Computed values

* gas-phase reaction InMe(OMe)2 → InMe(OMe) + OMe: ωB97M(2)//PBE0-D3(BJ) (remark: not checked against measurements) bond dissociation enthalpy at 298 K 306.0 kJ/mol
* gas-phase reaction ZrCl → Zr + Cl: CCSD(T)//PBE0-D3(BJ) (remark: not checked against measurements; spin-orbit coupling is treated only roughly; a ground state's spin is unsure) bond dissociation enthalpy at 298 K 433.9 kJ/mol
* gas-phase reaction Sn(NMe2)(OH)3 → Sn(OH)3 + NMe2: r²SCAN-D4//PBE0-D3(BJ) (remark: not checked against measurements) bond dissociation enthalpy at 298 K 212.7 kJ/mol
* the gas-phase reaction ReBr4 → ReBr3 + Br: r²SCAN-D4//PBE0-D3(BJ) (remark: a ground state's spin is unsure) bond dissociation enthalpy at 298 K 276.4 kJ/mol
* gas-phase reaction GaEt3(py) → GaEt3 + pyridine, py: pyridine: CCSD(T)//PBE0-D3(BJ) bond dissociation enthalpy at 298 K 85.1 kJ/mol
* gas-phase reaction Zr(NMe2)3(OEt) → Zr(NMe2)2(OEt) + NMe2: ωB97M-V//PBE0-D3(BJ) (remark: not checked against measurements) bond dissociation enthalpy at 298 K 365.2 kJ/mol, Gibbs energy of reaction at 298 K and 1 bar 312 kJ/mol, Gibbs energy of reaction at 500 K and 1 bar 274 kJ/mol, Gibbs energy of reaction at 700 K and 1 bar 237 kJ/mol
* the gas-phase reaction ZnMeCl → ZnMe + Cl: ωB97M-V//PBE0-D3(BJ) bond dissociation enthalpy at 298 K 458.8 kJ/mol, Gibbs energy of reaction at 298 K and 1 bar 420 kJ/mol, Gibbs energy of reaction at 500 K and 1 bar 393 kJ/mol, Gibbs energy of reaction at 700 K and 1 bar 366 kJ/mol
* gas-phase reaction Sr(mmp)2 → Sr(mmp) + mmp, mmp: 1-methoxy-2-methyl-2-propoxo: r²SCAN-D4//PBE0-D3(BJ) (remark: not checked against measurements) bond dissociation enthalpy at 298 K 406.0 kJ/mol
* gas-phase reaction WF → W + F: r²SCAN-D4//PBE0-D3(BJ) (remark: a ground state's spin is unsure) bond dissociation enthalpy at 298 K 520.9 kJ/mol
* the gas-phase reaction Si(NMe2)(OH)3 → Si(OH)3 + NMe2: PBE0-D3(BJ) (remark: not checked against measurements) bond dissociation enthalpy at 298 K 403.4 kJ/mol, reaction entropy at 298 K and 1 bar 191 J/(mol K)
* gas-phase reaction PtCl4 → PtCl3 + Cl: ωB97M-V//PBE0-D3(BJ) (remark: not checked against measurements; the functionals disagree widely) bond dissociation enthalpy at 298 K 165.3 kJ/mol, Gibbs energy of reaction at 298 K and 1 bar 122 kJ/mol, Gibbs energy of reaction at 500 K and 1 bar 92 kJ/mol, Gibbs energy of reaction at 700 K and 1 bar 64 kJ/mol
* gas-phase reaction AlMeCl2(NH3) → AlMeCl2 + NH3: r²SCAN-D4//PBE0-D3(BJ) (remark: this method missed its lab check) bond dissociation enthalpy at 298 K 134.9 kJ/mol